First-principles data

sapphire (Al2O3), F replacing O next to Ge replacing Al (FO–GeAl), charge +1, spin 1/2, about C1 symmetry, nucleus: O with 1 Ge at 1.88 Å and 3 Al at 1.89 to 2.05 Å, 1.88 Å from the atom with the most spin by r2SCAN on HSE06 geometries (remark: this charge is never the stable one; in a test radical the isotropic part was over 25% off the all-electron value) => ¹⁷O A_iso -7.42 MHz, axial component of the ¹⁷O hyperfine tensor, (A∥ − A_iso)/2 -3.12 MHz
HfZrO4 (space group Pc), Ta on Hf's site next to a vacancy of O, polar orthorhombic phase, Hf and Zr in alternate (001) planes, charge -2, spin 1/2, on the O site with 1 Hf and 2 Zr at a mean 2.11 Å, about C1 symmetry, nucleus: O with 2 Hf at 2.13 to 2.24 Å and 2 Zr at 2.16 to 2.24 Å, 5.15 Å from the atom with the most spin by DD-PBE0 on HSE06 geometries => ¹⁷O A_iso -7.74 MHz, axial component of the ¹⁷O hyperfine tensor, (A∥ − A_iso)/2 -1.30 MHz, ¹⁷O quadrupolar coupling constant CQ -1.38 MHz, site spin magnetisation (Voronoi-cell integration) 0.008 electrons
HfO2 (space group Pca21), N on O's site next to Ti on Hf's site, charge 0, spin 1/2, on the O site with 3 Hf at a mean 2.10 Å, about C1 symmetry, nucleus: O with 3 Hf at 2.04 to 2.15 Å, 2.86 Å from the atom with the most spin by DFT-HSE06 (remark: this charge is never the stable one; the electron may be partly the host's own) => ¹⁷O A_iso -6.89 MHz, axial component of the ¹⁷O hyperfine tensor, (A∥ − A_iso)/2 -3.09 MHz, ¹⁷O quadrupolar coupling constant CQ 2.03 MHz, EFG asymmetry parameter η 0.74, site spin magnetisation (Voronoi-cell integration) 0.017 electrons, Ns↑ − Ns↓ in the atom's PAW sphere 0.001 electrons
monoclinic ZrO2, Ni replacing Zr (NiZr), charge -1, spin 1/2, about C1 symmetry, nucleus: O with 1 Ni at 1.87 Å and 2 Zr at 2.06 to 2.14 Å, 1.87 Å from the atom with the most spin by PBEsol on HSE06 geometries => ¹⁷O A_iso -5.65 MHz, axial component of the ¹⁷O hyperfine tensor, (A∥ − A_iso)/2 1.20 MHz, ¹⁷O quadrupolar coupling constant CQ -5.55 MHz, site spin magnetisation (Voronoi-cell integration) -0.005 electrons